Calculations on trigonal Co₂ZrSb₂ (P3̄m1) with DFT-r2SCAN yield a lattice parameter a of 4.320 Å, a c-axis length of 5.636 Å, a mass density of 8.250 g/cm³, an average nearest-neighbour interatomic distance of 2.586 Å, a shortest bond length from Sb to its first coordination sphere of 2.532 Å and a longest Sb bond length in the first coordination shell of 2.648 Å. Calculations on monoclinic Ge₆Si₅C₃ (Cm) (at p = 4 GPa) with DFT-r2SCAN yield a lattice parameter a of 25.43 Å, a length of lattice vector b of 3.543 Å, a c-axis length of 5.100 Å, a mass density of 4.511 g/cm³, an average nearest-neighbour interatomic distance of 2.049 Å and a shortest bond length from Si to its first coordination sphere of 1.895 Å. With DFT-PBEsol, we obtain for rhombohedral Ni₂Co₃Pd₂ (R3m) ((112̄0) in-plane biaxial strain of -3%) a lattice parameter a of 2.534 Å, a c-axis length of 42.02 Å, a mass density of 10.52 g/cm³, an average nearest-neighbour interatomic distance of 2.416 Å, a shortest bond length from Co to its first coordination sphere of 2.355 Å and a longest Co bond length in the first coordination shell of 2.645 Å. With DFT-r2SCAN, we obtain for WRu2Ni3Al4 (P4mm) (+2% uniaxial strain along [110]) a lattice parameter a of 2.962 Å, a c-axis length of 14.62 Å, a mass density of 8.675 g/cm³, an average nearest-neighbour interatomic distance of 2.512 Å, a shortest bond length from Ni to its first coordination sphere of 2.462 Å and a longest Ni bond length in the first coordination shell of 2.962 Å. With DFT-r2SCAN, we obtain for tetragonal In₁₂NiCo (I4/mmm) ((110) in-plane biaxial strain of +1.5%) a lattice parameter a of 6.341 Å, a c-axis length of 16.38 Å, a mass density of 7.545 g/cm³, an average nearest-neighbour interatomic distance of 2.831 Å, a shortest bond length from In to its first coordination sphere of 2.679 Å and a longest In bond length in the first coordination shell of 3.458 Å. Calculations on orthorhombic NbTi₂N₃ (Immm) ((010) in-plane biaxial strain of -1%) with DFT-r2SCAN yield a lattice parameter a of 3.001 Å, a length of lattice vector b of 4.319 Å, a c-axis length of 9.059 Å, a mass density of 6.524 g/cm³, an average nearest-neighbour interatomic distance of 2.105 Å and a shortest bond length from N to its first coordination sphere of 2.088 Å. With DFT-r2SCAN, we obtain for hexagonal GaZr₆P₂ (P6̄2m) ((0001) in-plane biaxial strain of -1.5%) a lattice parameter a of 7.152 Å, a c-axis length of 3.869 Å, a mass density of 6.579 g/cm³, an average nearest-neighbour interatomic distance of 2.750 Å, a shortest bond length from Ga to its first coordination sphere of 2.667 Å and a longest Ga bond length in the first coordination shell of 2.962 Å. Calculations on orthorhombic GeH₂ClI (Pna2₁) (at p = 8 GPa) with HSE06+D3 yield a lattice parameter a of 7.804 Å, a length of lattice vector b of 3.820 Å, a c-axis length of 22.59 Å, a mass density of 4.676 g/cm³, an average nearest-neighbour interatomic distance of 1.834 Å and a shortest bond length from I to its first coordination sphere of 2.507 Å.